DFT results

hydrogen interstitial near the heterointerface of an amorphous La2O3 film on amorphous SiO2, 1.6 Å into amorphous La2O3 from interface 2, bonded to 1 La + 1 O at charge +1 and to 4 La at charge -1, E_F at the VBM of amorphous La2O3, vs H2 molecules by DFT-r2SCAN (remark: one site in one model; includes a wider rearrangement of the stack; not converged with the cell's size; its depth differs with its charge; not checked against measurements) -> formation energy for a defect charge of -1 2.32 eV
aqueous cleavage of the Si-N bond of the silicon oxynitride cluster model Si(OSiH3)2(NH2)-NHSiH3 by HF2⁻ with NH4⁺, 3 additional explicit water molecules, 1 M preassociated etchant, associative pathway by ωB97M-V/C-PCM//B3LYP-D4 (remark: this method missed its lab check; the change with temperature is unreliable; probably overstates the barrier, as another protonated group would leave first; ωB97M-V's Si-N barriers are far below those from measured etch rates) -> log10(k_Eyring/s⁻¹) per bond at 80 °C with 1 mol/L pre-associated etchant 4.1
amorphous Ga2O3, H atom (neighbours Ga at 1.68 Å (which has 3 O), Ga at 1.71 Å (3 O); nearest O at 2.48 and 2.65 Å) at an O vacancy holding one H (charge +1; as H on metal; the missing O was bonded to 3 Ga; nearest metals Ga at 1.9 Å, Ga at 1.9 Å, Ga at 2.2 Å, Ga at 3.2 Å and Ga at 3.4 Å) by DFT-r2SCAN (remark: such values missed their lab check, which had only other elements; a learned potential made the glass) -> C_Q(²H) 0.075 MHz, η (EFG) 0.39
amorphous In-Ga-Zn oxide (In:Ga:Zn = 1:2:1), Zn atom (bonded to 4 O; 3.55 Å from the defect) at an O vacancy holding one H (charge -1; as H on metal; the missing O was bonded to 1 In, 1 Ga and 1 Zn; nearest metals Ga at 1.8 Å, Zn at 2.1 Å, In at 2.6 Å, Zn at 3.0 Å and Ga at 3.2 Å) by HSE06 on r2SCAN geometries (remark: such values missed their lab check; a learned potential made the glass; it may ionize in a larger cell; metals trap two of the electrons, and in HSE06 such forms are almost never as stable as charge +1; the sign means little, as η is near 1) -> ⁶⁷Zn quadrupole coupling C_Q (eQV_zz/h) -19.8 MHz
H2 adsorbed on the mixed aluminum/cobalt-terminated (110) face of CoAl already covered with 6.6 hydrogen atoms per square nanometer, slab area 0.91 × 10⁻¹⁴ cm² per cell by rev-vdW-DF2 (remark: a stray imaginary mode, so a lower structure may lie near; an adsorbed state may be short-lived; only a state on top of the layer, and a chemisorbed one may have been missed) -> adsorbate net charge from Bader charge analysis -0.01 e, work-function difference between the surface with and without the adsorbate -0.02 eV, upper end of the adsorbate's harmonic vibrational spectrum 4282 cm^-1
reaction Ni(CH2CHCH2)(Cp)* → Ni(Cp)* + CH2CHCH2* on Al/Ni-terminated NiAl(110) precovered with 22.4 Ni per nm², slab area 0.94 × 10⁻¹⁴ cm² per cell by harmonic transition-state theory on optB88-vdW//rev-vdW-DF2 (remark: the same calculation in rev-vdW-DF2 missed its lab check on clean surfaces' barriers; the surface itself rearranges; the program warned about an electronic state; an adsorbate's ring lies on the surface, and has nearly left its metal; an adsorbed state may be short-lived; the layer rearranges into a higher form than its reference, and a lower one may exist; only an estimate, as no saddle converged; may be too fast, as any rise to the separated fragments isn't counted) -> log10(k_f/s⁻¹) at 200 °C 10.3, log10(k_f/s⁻¹) at 300 °C 10.8, log10(k_f/s⁻¹) at 400 °C 11.1
amorphous ternary oxide containing gallium and zinc in a mole ratio of 5 to 1, O atom (bonded to 3 Ga; 3.95 Å from the defect) at interstitial H (charge +1; as a hydroxyl; nearest metals Ga at 2.4 Å, Ga at 2.4 Å, Ga at 2.8 Å, Ga at 3.0 Å and Ga at 3.1 Å) by DFT-r2SCAN (remark: such values missed their lab check; a learned potential made the glass) -> ¹⁷O quadrupole coupling constant (C_Q) 5.36 MHz, η (EFG) 0.44
Pt substituting for Si, plus added H, near the interface of the HfO2/SiO2 stack on Si0.75Ge0.25(001) strained to Si, depth 3.1 Å in Si0.75Ge0.25 from interface 1, upper Si0.75Ge0.25(001)/SiO2 interface by DFT-HSE06 (remark: one site in one model) -> M_tot (spin) for charge state +1 0.00 μB
transition state in the aqueous cleavage of the Ge-Si bond of GeH(SiH3)2-SiH3 (a cluster model of SiGe) by water (helped by H3PO4), 3 further explicit waters, etchant at 1 mol/L, direct path with no adduct; at this point: Ge-O forms, Ge-Si breaks and 2 H transfers by B3LYP-D4/C-PCM -> r(Ge–Si_leaving) 3.296 Å, imaginary frequency (absolute value) 1005 cm^-1, Ge-O distance (forming bond) 1.996 Å, angle θ between the incipient bond and the bond to the leaving group (LG) 176 °
BN (F-43m, #216), point defect Sc_B, charge 0, atom: N with 3 B at 1.51 Å and 1 Sc at 1.89 Å, 1.9 Å from the defect by PBEsol ΔSCF on r2SCAN geometries (remark: such values missed their lab check) -> N 1s core-level shift relative to the perfect crystal -1.14 eV
diamond(100)-(2×1), with one H on each dimer atom, after replacing 4.0 H per nm² by F, removal of one surface atom as CF(g), 1.01 nm² cell by HSE06//r2SCAN+rVV10 (remark: not checked against measurements; an upper bound) -> lowest removal energy found among the sites, with any ligands supplied by the surface 9.49 eV
non-crystalline InGaZnO4 carrying 6.9 OH per nm² of surface, Hf atom (bonded to 4 N, and to O of the surface) of intact adsorbed Hf(NEtMe)4, coverage 0.43 × 10¹⁴ cm⁻² by r2SCAN+rVV10 (remark: one small patch, and a learned potential made the glass; the surface is metastable, as it has a lower form; at best metastable, as a reacted form is lower) -> Hf-N bond length (min) 2.01 Å, longest Hf-N bond distance 2.27 Å, bond length between adsorbate Hf and surface O 2.19 Å, height z (z = 0 at the top heavy atom of the adsorbate-free surface) 1.1 Å
hydroxylated Y2O3(111) (bixbyite) with 3.1 μ-OH per nm², reaction OH* + N2H4 → NHNH2* + H2O (surface group's replacement), simulation box cross-sectional area: 1.94 nm2 by HSE06-D3(BJ)//r2SCAN+rVV10 -> theoretical energy gap of the unreacted thin slab including surface states 4.64 eV, vacuum-referenced highest occupied level of the unreacted slab -5.83 eV, vacuum-referenced LUMO level of the slab prior to the reaction -1.19 eV, theoretical band gap of the thin slab after the reaction step (surface states included, any gas-phase product removed) 4.59 eV, E_HOMO − E_vac of the slab after the reaction step with any gaseous product removed -5.68 eV, slab LUMO energy relative to vacuum after the reaction step (any gaseous product removed) -1.09 eV
amorphous ternary oxide containing indium and zinc in a mole ratio of 1 to 3, Zn atom (bonded to 4 O; 2.80 Å from the defect) at an O vacancy holding one H (charge -1; as H on metal; the missing O was bonded to 1 In and 3 Zn; nearest metals Zn at 1.3 Å, In at 2.0 Å, Zn at 2.1 Å, Zn at 2.3 Å and Zn at 3.1 Å) by HSE06 on r2SCAN geometries (remark: such values missed their lab check; a learned potential made the glass; it may ionize in a larger cell; metals trap two of the electrons, and in HSE06 such forms are almost never as stable as charge +1) -> ⁶⁷Zn quadrupole coupling C_Q (eQV_zz/h) 30.7 MHz
Sc segregated to the coincidence interface between Mo(110) and Ru(0001), 1 solute per 1.05 nm², 15:16 surface unit cell match, twist angle 24.7°, Ru strain 3% and 0.9% by DFT-r2SCAN (remark: not checked against measurements; an idealized interface, with no sites tried inside the Ru) -> impurity segregation energy at the cleaved Ru surface with respect to a substitutional site in the Mo bulk (negative values favour segregation) -1.35 eV
the second transition state in the aqueous cleavage of the Si-Si bond of Si(OH)-Si at a corner of a ten-atom cage cut from silicon and capped with H, as on a (111) face (a cluster model of silicon) by OH⁻ with N(CH3)4⁺, 3 further explicit waters, etchant at 1 mol/L, its parts already together, direct path with no adduct; at this point: H transfer by B3LYP-D4/C-PCM -> Si(central)–Si(leaving) bond length 4.142 Å, imaginary frequency (absolute value) 995 cm^-1
Al (Fm-3m, #225), interstitial H paired with Ti substituting for Al, supercell of 108 sites, pair distance 4.32 Å, 1 shared host neighbour, H with 4 neighbouring Al by PBEsol on rescaled r2SCAN geometries (remark: not checked against measurements; may not be converged with the k-mesh) -> binding energy (positive for attraction) -0.015 eV
gaseous Ir(SiH2Cl)(acac)(cod)Cl, acac: acetylacetonate, cod: 1,5-cyclooctadiene by ωB97X-D3(BJ) -> dipole moment 5.44 D
(0001)-oriented wurtzite Al0.67Sc0.33N between shorted (110)-oriented molybdenum electrodes, 8 cation planes thick, ordered alloy with zigzag chains of the rarer cation, bcc Mo strained to fit the film, single domain, with 1/3 O added for each outermost cation at its top interface, polarized toward the top interface by PBEsol on r2SCAN+rVV10 geometries (remark: not checked against measurements; an interface reacted) -> internal electric field along the film normal (positive along the polarization) 1.4 MV/cm
bare C54-TiSi2(001), N atom (in C6H18HfN3; bonded to 2 C and Hf) of reacted HfCp(NMe2)3 (split into C6H18HfN3 (on Si and Ti) and C5H5 (on Ti)), coverage 0.64 per nm² by r2SCAN ΔSCF on r2SCAN+rVV10 geometries (remark: its lab check passed, but had no case like this; the thin slab distorts; the surface is metastable, as it has a lower form; other products may be lower; the hole is probably overscreened in this small cell; a charge-transfer final state, so the main line may lie higher) -> N 1s BE (vs. E_F, one-point calibration to experiment) 398.15 eV
(2×1)-reconstructed Ge(100) surface with one Ge–OH and one Ge–H per dimer, all Ge–OH on the same side of the row, N atom (in C8H24N4Ta; bonded to 2 C and Ta; one of 4 alike) of the adsorbed product of the step O-H* + Ta(NMe2)5 → O-Ta(NMe2)4* + HNMe2, coverage 0.78 × 10¹⁴ cm⁻² by HSE06 ΔSCF on r2SCAN+rVV10 geometries (remark: its lab check passed, but had no case like this; the product may have lower forms) -> N 1s binding energy (referenced to the vacuum level of the adsorbate-free surface, calibrated to one measured line) 402.56 eV
4H-SiC(0001) with 1 ML H (one per top Si), reaction Si-H* + WF6 → Si-WF5* + HF (ligand exchange on a hydrogen-ended surface), simulation box cross-sectional area: 0.98 nm2 by RPBE//r2SCAN+rVV10 (remark: not checked against measurements; on the hexagonally stacked one of this polytype's two terraces) -> E_ads before reaction (negative = bound) 0.11 eV, E(separated products) − E(separated reactants) 2.88 eV, relative energy of the adsorbed product state before desorption (separated reactants = 0) 3.41 eV, energy of desorption of the volatile reaction product -0.53 eV
Rh–acac bond scission Rh(acac)* → Rh* + acac* on the (100) surface of rhodium, acac: acetylacetonate by r2SCAN+rVV10//rev-vdW-DF2 (remark: this method puts whole depositions too far uphill) -> reaction energy with each species adsorbed separately 0.14 eV
bilayer of GaSe-type GaInSe2 (Se-Ga-In-Se from the bottom) on ZrSe2 in AbC BaaB stacking, site letters run upward, cations lowercase and anions uppercase, layers constrained to equal in-plane lattice constants by optB86b-vdW (remark: not checked against measurements) -> theoretical bandgap energy 0.47 eV
perovskite BaTiO3 supercell of 8 formula units with 1 Ba replaced by Bi and another 1 by Li, minimum-energy arrangement found, unstressed, SG P4mm, axes of the pseudocubic cell labeled a ≤ b ≤ c, single domain, T = 0 K, fixed strain by DFT (LDA) (remark: the same calculation in r2SCAN+rVV10 missed its lab check; the cell is polar, so this may be a frozen ferroelectric's response) -> average total (electronic + ionic) dielectric constant 112, ε_s along a 156, static permittivity ε_b 156, static k value in the c direction 22.7
single interstitial La atom in a-Ru72B28, relaxation started from the biggest holes in the network, averaged over sites by PBEsol on r2SCAN geometries (remark: the same calculation in r2SCAN missed its lab check; a learned potential made the glass; some hops end in hardly any well; other atoms move most in some hops; single hops understate the barrier to diffusion) -> min E_m (single hop) 2.95 eV
(3OH + H2O)/GaN(0001) with one adsorbate on each top-layer Ga, C atom (in C5H16NSi, which has no bond to the surface; bonded to 3 H and Si; C-Si 1.85 Å; one of 2 alike) of reacted SiMe3(NMe2) (turned into C5H16NSi (with H from the slab, with no bond to the surface)), coverage 0.95 × 10¹⁴ cm⁻² by PBEsol ΔSCF on r2SCAN+rVV10 geometries (remark: its lab check passed, but had no case like this; the slab has an unscreened polarization field; the surface is metastable, as it has a lower form; the slab's own field lowers the top's lines by roughly 0.2 eV against the substrate's; other products may be lower) -> C 1s binding energy (referenced to the vacuum level of the adsorbate-free surface, calibrated to one measured line) 289.97 eV
monoclinic ZrO2, point defect Ag_Zr, total spin moment of 1 μB in the -2 charge state and 0 μB in the -3 charge state by DD-r2SCAN (remark: such values missed their lab check) -> lattice relaxation energy in charge state -2, starting from the relaxed structure of charge state -3 1.13 eV, Huang–Rhys factor S for relaxation in charge state -2 from the geometry of charge state -3 46, 1D effective phonon energy ħΩ, charge -2, -2/-3 CCD 20 meV, lattice relaxation energy in charge state -3, starting from the relaxed structure of charge state -2 1.28 eV, Huang–Rhys factor S for relaxation in charge state -3 from the geometry of charge state -2 54, 1D effective phonon energy ħΩ, charge -3, -2/-3 CCD 20 meV
single S atom inserted into amorphous W2N, mean of the values at each cell's most stable position by DFT-r2SCAN (remark: a most stable site has a host atom moved to another place, and a lower one may have been missed; a learned potential made the glass) -> distance from S to the nearest host atom 2.34 Å, CN of S 6.7
2H-MoSe2 (P63/mmc) with Cl on 1.56% of the Se sites (5.0×10²⁰ cm⁻³), bulk layered crystal, periodic array of neutral dopants, at the undoped r2SCAN+rVV10 lattice, site symmetry 3m, no spin-orbit coupling by r2SCAN on r2SCAN+rVV10 geometries (remark: the same calculation in HSE06 missed its lab check; another form is close in energy, and other methods may prefer it; the sampled k-points may miss some valleys) -> optical effective mass for the same electron doping modelled by a uniform neutralising background instead of dopants 0.666 mₑ, bare free-carrier plasmon energy of the impurity-free host with the same number of added electrons in jellium 1.02 eV
Ti5Si3 (P6_3/mcm, #193), Mn5Si3-type phase, stretched in the [10-10] direction under uniaxial stress conditions by RPBE -> true stress at 15% elongation 23.1 GPa, true stress at 17.5% elongation 24.8 GPa
wurtzite ZnO (P63mc), Tc on Zn's site, in its lowest form at each charge by DFT-HSE06 (remark: not checked against measurements) -> minimum eigenvalue of the elastic dipole tensor P(q = +3), electron chemical potential at the VBM (positive for a defect that expands the host) 11.0 eV, second-largest principal value of the elastic dipole tensor P_ij at q = +3 with the Fermi level at the valence band edge (positive sign for expansion) 18.0 eV, largest eigenvalue of the defect force-dipole tensor at charge +3, with the Fermi level at the valence band edge (positive when the defect expands the lattice) 18.0 eV